DFT results

Compound & Symmetry & Functional & Result \\
\hline
In5Ba & P6/mmm & r²SCAN & mean atoms-in-molecules (AIM) basin volume for Ba 29.6 Å³; mean atoms-in-molecules (AIM) basin volume for In 29.6 Å³ \\
TiRbCs2F6 & P-1 & r2SCAN+U & mean atoms-in-molecules (AIM) basin volume for Cs 35.8 Å³; mean atoms-in-molecules (AIM) basin volume for Rb 23.7 Å³; mean atoms-in-molecules (AIM) basin volume for Ti 8.0 Å³; mean atoms-in-molecules (AIM) basin volume for F 16.3 Å³ \\